Calculated properties

Within r²SCAN+rVV10, cobalt metaphosphate in P-31m (remark: not the ground state) is found to have a formation energy of -2.00 eV/atom.

Cd4Te3S in P-43m was studied in SCAN+rVV10, where its energy of mixing from CdTe and CdS in the F-43m structure equals 27.25 meV/atom.